First-principles data

Within PBEsol on HSE06 geometries, interstitial C (charge +1; spin moment 1 μB; 0.9 Å into the 4H-SiC from the interface; nearest its centre are C at 0.0 Å, C at 1.5 Å and C at 1.5 Å) in a stack of SiO2 on 4H-SiC(1-100) (remark: atoms' shifts narrowly missed their lab check; one small model of the interface; includes a wider rearrangement of the stack; atoms move off their sites) is found to have a change in Si 2p binding energy on introducing the defect (initial-state model, single atom, lower in value of 2 kinds of site 2.9 Å from the defect centre) of 0.62 eV, a defect-induced Si 2p BE shift without final-state effects (one atom 2.9 Å from the defect center, higher signed value of the 2 site types there) of 0.85 eV, a change in Si 2p binding energy on introducing the defect (initial-state model, single atom, lower in value of 2 kinds of site 3.0 Å from the defect centre) of 0.47 eV, a defect-induced Si 2p BE shift without final-state effects (one atom 3.0 Å from the defect center, higher signed value of the 2 site types there) of 0.53 eV, a defect-induced C 1s BE shift in the initial-state approximation (one atom, 3.0 Å from the defect center) of 0.36 eV and a change in Si 2p binding energy on introducing the defect (initial-state model, single atom, lower in value of 2 kinds of site 3.1 Å from the defect centre) of 0.77 eV.